Calculated properties

[LAK on r2SCAN geometries] InGaZnO4 (amorphous, low density, 5.53 g/cm³), O atom (bonded to 1 In, 1 Ga and 1 Zn; 3.58 Å from the defect) at an O vacancy (charge 0; the missing O was bonded to 2 In and 2 Ga; nearest metals Ga at 1.7 Å, In at 1.8 Å, In at 2.4 Å, Ga at 2.5 Å and In at 3.3 Å) (remark: such values missed their lab check; a learned potential made the glass): ¹⁷O quadrupole coupling C_Q (eQV_zz/h) = 4.69 MHz